DFT results

[transition-state theory on PBEsol with r2SCAN+rVV10's prefactor] individual Ta atom on the (110) surface of Cu (remark: the same calculation in r2SCAN+rVV10 missed its lab check on barriers; the adatom is metastable, as it's lower once it enters or rearranges the surface; the prefactor is assumed, and may be tenfold off; only a scale, as the barrier is under 3 kT): per-path rate constant for adatom exchange with a surface atom at 25 °C = 2.7e+11 s⁻¹, per-path rate constant for adatom exchange with a surface atom at 100 °C = 4.5e+11 s⁻¹, per-path rate constant for adatom exchange with a surface atom at 250 °C = 8e+11 s⁻¹, per-path rate constant for adatom exchange with a surface atom at 400 °C = 1.1e+12 s⁻¹
[transition-state theory on RPBE with r2SCAN+rVV10's prefactor] single Cu adatom on the Cu/Mo(110) surface alloy with 25% Cu in the top layer (remark: not checked against measurements; the added element's arrangement is assumed; the prefactor is assumed, and may be tenfold off): per-path rate constant for adatom exchange with a surface atom at 25 °C = 0.027 s⁻¹, per-path rate constant for adatom exchange with a surface atom at 100 °C = 18 s⁻¹, per-path rate constant for adatom exchange with a surface atom at 250 °C = 28000 s⁻¹, per-path rate constant for adatom exchange with a surface atom at 400 °C = 1.7e+06 s⁻¹